Calculated properties

the iron cobalt nickel boride Fe5CoNi2B8 in No. 6 was studied in PBEsol, where its cell parameter a equals 5.237 Å, its b lattice parameter equals 2.985 Å, its unit-cell edge length c equals 7.864 Å, its mass density equals 7.321 g cm⁻³, its nearest-neighbor distance averaged over all atoms equals 1.949 Å and its angle β between the conventional lattice vectors a and c equals 90.41 deg. Hf3ZrO8 in Amm2 was studied in PBE (remark: doubtful), where its hole effective mass mh* harmonically averaged over directions equals 1.259 m_e. CeB3C3 in R3m (+3% biaxial strain in the (0001) plane) was studied in r2SCAN, where its net magnetic moment μ equals 0.11 Bohr magnetons per atom. Within HSE06, TiSn3S3Se5 in P3m1 (+1% biaxial strain in the (0001) plane) is found to have a computed bandgap energy of 0.88 eV.